Simulation summary

rhombohedral ScZrGeTe [R3m, no. 160], spin-orbit: if heavy by the Boltzmann equation for a metal (on r2SCAN's electron-phonon coupling, with PBEsol's spin-orbit correction) => phonon-limited electrical resistivity at 300 K (r2SCAN, including any spin-orbit correction) 32.37 μΩ cm, phonon-limited resistivity at 300 K along the most conductive direction (r2SCAN, with any spin-orbit correction) 24.97 μΩ cm, resistivity along the most resistive direction divided by that along the least resistive (r²SCAN, any spin-orbit correction included) 3.18, r2SCAN electron mean free path at 300 K, including any spin-orbit correction 5.7 nm, Drude relaxation time at 300 K (r2SCAN, with any spin-orbit correction) 10.3 fs, r2SCAN square-wire resistivity ρ (w = 8 nm, T = 300 K, any SOC correction included) 39.8 μΩ cm
cubic trinickel silicide (Ni3Si) [Pm-3m, no. 221], spin-orbit: if heavy by phonons alone in r2SCAN, at 300 K => phonon-limited electrical resistivity at 300 K (r2SCAN, including any spin-orbit correction) 36.36 μΩ cm, r2SCAN electron mean free path at 300 K, including any spin-orbit correction 9.5 nm
CuAl3Se [R-3m], spin-orbit: if heavy by phonons alone in r2SCAN, at 300 K => phonon-limited electrical resistivity at 300 K (r2SCAN, including any spin-orbit correction) 71.40 μΩ cm, r2SCAN electron mean free path at 300 K, including any spin-orbit correction 8.5 nm
orthorhombic Pd3Zn2 [Cmmm, no. 65], spin-orbit: if heavy by phonons alone in r2SCAN, at 300 K => phonon-limited electrical resistivity at 300 K (r2SCAN, including any spin-orbit correction) 9.38 μΩ cm, r2SCAN electron mean free path at 300 K, including any spin-orbit correction 18.0 nm
tetragonal Ni2Cu3Be4Ga [P4/mmm, no. 123], spin-orbit: if heavy by phonons alone in r2SCAN, at 300 K => phonon-limited electrical resistivity at 300 K (r2SCAN, including any spin-orbit correction) 7.08 μΩ cm, r2SCAN electron mean free path at 300 K, including any spin-orbit correction 12.5 nm
MoSi2-type Zr2Pd, spin-orbit: if heavy by phonons alone in r2SCAN, at 300 K => phonon-limited electrical resistivity at 300 K (r2SCAN, including any spin-orbit correction) 20.71 μΩ cm, r2SCAN electron mean free path at 300 K, including any spin-orbit correction 7.5 nm
WRhPd [Imm2], spin-orbit: if heavy by the Boltzmann equation for a metal (on r2SCAN's electron-phonon coupling, with PBEsol's spin-orbit correction) => phonon-limited electrical resistivity at 300 K (r2SCAN, including any spin-orbit correction) 13.17 μΩ cm, phonon-limited resistivity at 300 K along the most conductive direction (r2SCAN, with any spin-orbit correction) 8.65 μΩ cm, resistivity along the most resistive direction divided by that along the least resistive (r²SCAN, any spin-orbit correction included) 2.98, r2SCAN electron mean free path at 300 K, including any spin-orbit correction 7.5 nm, Drude relaxation time at 300 K (r2SCAN, with any spin-orbit correction) 9.6 fs, resistivity of a square wire of width 8 nm at 300 K 13.4 μΩ cm
YCu6Si2 [P4/mmm], spin-orbit: if heavy by phonons alone in r2SCAN, at 300 K => phonon-limited electrical resistivity at 300 K (r2SCAN, including any spin-orbit correction) 10.56 μΩ cm, r2SCAN electron mean free path at 300 K, including any spin-orbit correction 11.3 nm
orthorhombic Mg8GeSb [Pmmm, no. 47], spin-orbit: if heavy by the Boltzmann equation for a metal (on r2SCAN's electron-phonon coupling, with PBEsol's spin-orbit correction) => phonon-limited electrical resistivity at 300 K (r2SCAN, including any spin-orbit correction) 11.82 μΩ cm, electrical resistivity due to phonon scattering at 300 K along the least resistive direction 10.84 μΩ cm, maximum-to-minimum directional resistivity ratio 1.17, r2SCAN electron mean free path at 300 K, including any spin-orbit correction 14.8 nm, Drude relaxation time at 300 K (r2SCAN, with any spin-orbit correction) 14.9 fs, r2SCAN square-wire resistivity ρ (w = 8 nm, T = 300 K, any SOC correction included) 22.6 μΩ cm
YTi3B8 [P6/mmm], spin-orbit: if heavy by phonons alone in r2SCAN, at 300 K => phonon-limited electrical resistivity at 300 K (r2SCAN, including any spin-orbit correction) 8.95 μΩ cm, r2SCAN electron mean free path at 300 K, including any spin-orbit correction 22.2 nm
monoclinic Sc3Zr2N5 [C2/m, no. 12], spin-orbit: if heavy by phonons alone in r2SCAN, at 300 K => phonon-limited electrical resistivity at 300 K (r2SCAN, including any spin-orbit correction) 12.31 μΩ cm, r2SCAN electron mean free path at 300 K, including any spin-orbit correction 10.7 nm
Sc2AsSe [P63/mmc], spin-orbit: if heavy by phonons alone in r2SCAN, at 300 K => phonon-limited electrical resistivity at 300 K (r2SCAN, including any spin-orbit correction) 26.55 μΩ cm, r2SCAN electron mean free path at 300 K, including any spin-orbit correction 6.7 nm
hexagonal ZrBeSi [P6_3/mmc, no. 194], spin-orbit: if heavy by phonons alone in r2SCAN, at 300 K => phonon-limited electrical resistivity at 300 K (r2SCAN, including any spin-orbit correction) 14.67 μΩ cm, r2SCAN electron mean free path at 300 K, including any spin-orbit correction 30.8 nm
tetragonal MgRhIn [P4_2/mmc, no. 131], spin-orbit: if heavy by phonons alone in r2SCAN, at 300 K => phonon-limited electrical resistivity at 300 K (r2SCAN, including any spin-orbit correction) 5.78 μΩ cm, r2SCAN electron mean free path at 300 K, including any spin-orbit correction 22.9 nm
rhombohedral Na2NiBeGa4As3 [R3m, no. 160], spin-orbit: if heavy by phonons alone in r2SCAN, at 300 K => phonon-limited electrical resistivity at 300 K (r2SCAN, including any spin-orbit correction) 28.50 μΩ cm, r2SCAN electron mean free path at 300 K, including any spin-orbit correction 19.9 nm
Ta2AlC MAX phase [P6_3/mmc, no. 194], spin-orbit: if heavy by the Boltzmann equation for a metal (on r2SCAN's electron-phonon coupling, with PBEsol's spin-orbit correction) => phonon-limited electrical resistivity at 300 K (r2SCAN, including any spin-orbit correction) 16.13 μΩ cm, electrical resistivity due to phonon scattering at 300 K along the least resistive direction 11.53 μΩ cm, maximum-to-minimum directional resistivity ratio 6.98, r2SCAN electron mean free path at 300 K, including any spin-orbit correction 9.3 nm, Drude relaxation time at 300 K (r2SCAN, with any spin-orbit correction) 12.9 fs, r2SCAN square-wire resistivity ρ (w = 8 nm, T = 300 K, any SOC correction included) 19.5 μΩ cm
Pt3TeSe2 [P-3m1], spin-orbit: if heavy by the Boltzmann equation for a metal (on r2SCAN's electron-phonon coupling, with PBEsol's spin-orbit correction) => phonon-limited electrical resistivity at 300 K (r2SCAN, including any spin-orbit correction) 22.50 μΩ cm, electrical resistivity due to phonon scattering at 300 K along the least resistive direction 17.25 μΩ cm, maximum-to-minimum directional resistivity ratio 3.34, r2SCAN electron mean free path at 300 K, including any spin-orbit correction 6.2 nm, Drude relaxation time at 300 K (r2SCAN, with any spin-orbit correction) 9.5 fs, r2SCAN square-wire resistivity ρ (w = 8 nm, T = 300 K, any SOC correction included) 28.0 μΩ cm
tetragonal Mg4PdPt [I422, no. 97], spin-orbit: if heavy by the Boltzmann equation for a metal (on r2SCAN's electron-phonon coupling, with PBEsol's spin-orbit correction) => phonon-limited electrical resistivity at 300 K (r2SCAN, including any spin-orbit correction) 13.59 μΩ cm, phonon-limited resistivity at 300 K along the most conductive direction (r2SCAN, with any spin-orbit correction) 11.57 μΩ cm, resistivity along the most resistive direction divided by that along the least resistive (r²SCAN, any spin-orbit correction included) 1.80, r2SCAN electron mean free path at 300 K, including any spin-orbit correction 18.9 nm, τ_Drude(300 K) 28.7 fs, r2SCAN square-wire resistivity ρ (w = 8 nm, T = 300 K, any SOC correction included) 39.9 μΩ cm
orthorhombic Sc3Si2Se [Pmmn, no. 59], spin-orbit: if heavy by phonons alone in r2SCAN, at 300 K => phonon-limited electrical resistivity at 300 K (r2SCAN, including any spin-orbit correction) 34.53 μΩ cm, r2SCAN electron mean free path at 300 K, including any spin-orbit correction 6.2 nm
cubic OsIr7Al8 [Pm-3m, no. 221], spin-orbit: if heavy by the Boltzmann equation for a metal (on r2SCAN's electron-phonon coupling, with PBEsol's spin-orbit correction) => phonon-limited electrical resistivity at 300 K (r2SCAN, including any spin-orbit correction) 2.30 μΩ cm, phonon-limited resistivity at 300 K along the most conductive direction (r2SCAN, with any spin-orbit correction) 2.30 μΩ cm, resistivity along the most resistive direction divided by that along the least resistive (r²SCAN, any spin-orbit correction included) 1.00, r2SCAN electron mean free path at 300 K, including any spin-orbit correction 133.0 nm, Drude relaxation time at 300 K (r2SCAN, with any spin-orbit correction) 113.1 fs, r2SCAN square-wire resistivity ρ (w = 8 nm, T = 300 K, any SOC correction included) 35.6 μΩ cm
tetragonal KZn2Sb2 [I4/mmm, no. 139], spin-orbit: if heavy by the Boltzmann equation for a metal (on r2SCAN's electron-phonon coupling, with PBEsol's spin-orbit correction) => phonon-limited electrical resistivity at 300 K (r2SCAN, including any spin-orbit correction) 35.15 μΩ cm, electrical resistivity due to phonon scattering at 300 K along the least resistive direction 23.53 μΩ cm, maximum-to-minimum directional resistivity ratio 123.56, r2SCAN electron mean free path at 300 K, including any spin-orbit correction 7.7 nm, Drude relaxation time at 300 K (r2SCAN, with any spin-orbit correction) 8.4 fs, r2SCAN square-wire resistivity ρ (w = 8 nm, T = 300 K, any SOC correction included) 31.5 μΩ cm
Ti5Si3 [I4/mcm], spin-orbit: if heavy by phonons alone in r2SCAN, at 300 K => phonon-limited electrical resistivity at 300 K (r2SCAN, including any spin-orbit correction) 69.42 μΩ cm, r2SCAN electron mean free path at 300 K, including any spin-orbit correction 3.4 nm
trigonal Ac4Cd3In5 [P3m1, no. 156], spin-orbit: if heavy by the Boltzmann equation for a metal (on r2SCAN's electron-phonon coupling, with PBEsol's spin-orbit correction) => phonon-limited electrical resistivity at 300 K (r2SCAN, including any spin-orbit correction) 72.74 μΩ cm, phonon-limited resistivity at 300 K along the most conductive direction (r2SCAN, with any spin-orbit correction) 56.74 μΩ cm, resistivity along the most resistive direction divided by that along the least resistive (r²SCAN, any spin-orbit correction included) 2.94, r2SCAN electron mean free path at 300 K, including any spin-orbit correction 5.6 nm, Drude relaxation time at 300 K (r2SCAN, with any spin-orbit correction) 9.6 fs, r2SCAN square-wire resistivity ρ (w = 8 nm, T = 300 K, any SOC correction included) 80.3 μΩ cm
tetragonal Pd2AgZn [P4/mmm, no. 123], spin-orbit: if heavy by phonons alone in r2SCAN, at 300 K => phonon-limited electrical resistivity at 300 K (r2SCAN, including any spin-orbit correction) 2.80 μΩ cm, r2SCAN electron mean free path at 300 K, including any spin-orbit correction 46.5 nm